Calculated properties

compound, symmetry, case, theory, remark, result
InGa4N2As3, No. 160, -2.4% strain applied along the [11-20] axis, PBEsol, -, lattice parameter a 3.739 Å; c lattice constant 47.16 Å; ρ 5.748 g/cm3; mean nearest-neighbor separation 2.209 Å; d_min(Ga–first shell) 1.934 Å; maximum distance from Ga to its first-shell neighbors 2.470 Å
RuAl2, I4/mmm, +2% uniaxial strain along [110], TASK, -, optical reflectivity at a wavelength of 589 nm 39.97 %; index of refraction at 589 nm 4.318; extinction coefficient at 589 nm 0.700; index of refraction at 193 nm 2.219; extinction coefficient at 193 nm 2.486
Pb2MnWO6, P21/c, -, PBEsol, not the ground state, Debye temperature from elastic wave velocities 272.4 K
intermetallic Ru2CuAl6, No. 12, under 2.5 GPa pressure, r2SCAN, -, mean atomic volume 13.6 Å³ per atom
intermetallic CoAuAgIn, No. 119, -, r2SCAN+rVV10, -, net magnetization 0.00 Bohr magnetons per atom
intermetallic Mn3Pt, No. 221, uud spin arrangement, TM, doubtful, energy relative to the ferromagnetically initialized state -291.5 meV per Mn atom
intermetallic Sr2NiPd, No. 194, -, PBEsol, -, ΔEf -0.26 eV/atom
Sc2ZrTiCo4, P4/mmm, -, MACE-MPA-0 (machine-learned potential), -, mean atomic volume 14.9 Å³ per atom
BaInAlO4 (barium indium aluminum oxide), No. 107, -, vdW-DF-cx, -, conduction-band effective mass 0.24 mₑ
K2MnF4 (dipotassium manganese tetrafluoride), No. 69, at the lattice parameters of Rb2MnF4, HSE06, -, net magnetization 0.00 Bohr magnetons per atom
intermetallic La2PtPd, No. 26, -, HSE06, -, calculated E_gap 0.00 eV
Mg2Cu5O7, Imm2, -, PBEsol, -, calculated E_gap 0.00 eV
As5P, -, two-dimensional crystal, SevenNet-l3i5 (machine-learned potential), -, ΔEf 0.01 eV/atom
intermetallic Cu3Li, No. 221, -, PBEsol, -, mean density of states in a window of roughly ±0.2 eV centred on EF 0.322 states/eV per atom; VRH shear modulus G 42.10 GPa; aggregate Young's modulus Y (VRH) 111.8 GPa; C11 134.9 GPa; C12 94.76 GPa; C44 68.78 GPa
UBi2O6, P-3m1, +2% biaxial strain in the (0001) plane, PBEsol, without LO-TO splitting, top zone-centre optical mode 639 cm^-1
C16Co3CrNO14, No. 11, under 6 GPa pressure, optB88-vdW, -, calculated E_gap 1.60 eV
intermetallic AgAuNiSn, No. 156, under 5 GPa pressure, LDA, doubtful, Fermi-surface average of vF 5.875 10⁵ m/s
intermetallic CuAu5, No. 10, -, r2SCAN, doubtful: it includes the strain energy of another functional's geometry, ΔEf -0.01 eV/atom
intermetallic LaPt4In, No. 65, -, PET-OMat-S (machine-learned potential), -, VRH shear modulus G 47.71 GPa; aggregate Young's modulus Y (VRH) 128.7 GPa; νH 0.349; longitudinal wave velocity of the polycrystalline aggregate 3.789 km/s; transverse acoustic velocity vT in polycrystalline form 1.825 km/s; Debye temperature from elastic wave velocities 225.1 K
Zr6GeBi2, No. 189, ordered P-62m structure with 50% unlike-atom pairs, TM, -, calculated E_gap 0.00 eV
Ag6PNbS8, P-4m2, -, r2SCAN, -, mean atomic volume 29.9 Å³ per atom
MgBi2O6, P-31m, -, PBEsol, -, ΔEf -1.26 eV/atom
Zr2TiS3Se3, No. 146, +1% strain applied along the [11-20] axis, HSE06+D3, -, mean ε_trans -0.177 %
Be2Zn2STe3, R3m, -, r2SCAN+D3(BJ), -, mean atomic volume 22.9 Å³ per atom